First-principles data

1. InGaZnO4 (P2/m), O-site F complexed with Zn-site Li, Ga and Zn arranged in ordered rows, +1 charge state, spin-1/2 center, at the O site bonded to 3 In and 1 Zn (average bond length 2.12 Å), point group close to Cs: PBEsol on HSE06 geometries total spin-up minus spin-down population of the F atoms 0.00 electrons, total spin-up minus spin-down population of the Ga atoms -0.01 electrons, total spin-up minus spin-down population of the In atoms 0.00 electrons, total spin-up minus spin-down population of the Li atoms 0.00 electrons, total spin-up minus spin-down population of the O atoms 0.93 electrons, total spin-up minus spin-down population of the Zn atoms 0.09 electrons
2. (101) surface of α-cristobalite SiO2 with 4.9 Q³ silanols/nm², band of the antisymmetric C-H stretch of CH2 bonded to two C (mixed with the antisymmetric C-H stretch of CH2 bonded to C and Si; one mode per cell) at the reacting site after the step O-H* + Si(nPr)Cl3 → O-Si(nPr)Cl2* + HCl, 1.6 nm² supercell: rev-vdW-DF2 (remark: such values missed their lab check in r2SCAN+rVV10; the product may have lower forms) harmonic frequency 2978 cm-1